Calculated properties

N on O's site near the interface of amorphous SiO2 on amorphous InGaZnO4 (1.3 Å into the amorphous InGaZnO4 from interface 1) was studied in TASK (remark: one site in one model; includes a wider rearrangement of the stack; an unsure charge correction; its depth differs with its charge; the same calculation in HSE06 missed its lab check), where its +3/+2 trap level above the valence band edge of amorphous InGaZnO₄ equals 1.45 eV.